intermediate for Si-Ge bond breaking in SiH(OH)$_2$-GeH$_3$, a molecular cluster model of SiGe, under acid hydrolysis by H$_3$O⁺ in water, 3 further explicit waters, etchant at 1 mol/L, direct path with no adduct; at this point: with the bond broken and a new group on the center / B3LYP-D4/C-PCM / Si-Ge distance (bond to the leaving group): 4.197 Å
second transition state of water attack on the SiGe model cluster Si(GeH$_3$)(OH)$_2$-GeH$_3$ in aqueous solution (Si–Ge cleavage pathway), 6 further explicit waters, in pure water, associative path; at this point: Si-Ge breaks and H transfer / B3LYP-D4/C-PCM / Si-Ge distance (bond to the leaving group): 2.793 Å / magnitude of the imaginary frequency: 74 cm-1
the third transition state in the aqueous cleavage of the Si-Ge bond of Si(OH)F2-GeH3 (a cluster model of SiGe) by HF2⁻, 3 further explicit waters, etchant at 1 mol/L, associative path; at this point: Si-Ge breaks / B3LYP-D4/C-PCM / Si-Ge distance (bond to the leaving group): 3.714 Å / magnitude of the imaginary frequency: 46 cm-1
the third transition state in the aqueous cleavage of the Si-Ge bond of Si(GeH3)(OH)2-GeH3 (a cluster model of SiGe) by water, 2 further explicit waters, in pure water, associative path; at this point: H transfer / B3LYP-D4/C-PCM / Si-Ge distance (bond to the leaving group): 4.169 Å / magnitude of the imaginary frequency: 1343 cm-1
aqueous SiH2-Ge on an edge of a ten-atom cage cut from silicon and capped with H, as on a (100) face, with Si elsewhere, before reaction begins at the bond denoted by the dash / B3LYP-D4/C-PCM / Si-Ge distance (bond to the leaving group): 2.395 Å
the second intermediate in the aqueous cleavage of the Si-Ge bond of Si(OH)F2-GeH3 (a cluster model of SiGe) by OH⁻, 3 further explicit waters, etchant at 1 mol/L, associative path; at this point: with the bond broken and a new group on the center / B3LYP-D4/C-PCM / Si-Ge distance (bond to the leaving group): 4.200 Å